## Si<sub>2</sub>C in Cm, nitrogen-on-carbon substitution (site 3 of 4), 8.33% N
HSE06 hybrid DFT results
electronic DOS in a window of about ±0.4 eV centered on the Fermi energy: 0.117 states/eV per atom